DFT results

Within SevenNet-0 (machine-learned potential), MgIn3Ga2O8 (Imm2) is found to have an isotropic aggregate VS of 2.669 km/s and an elastic Debye temperature θD of 382.2 K.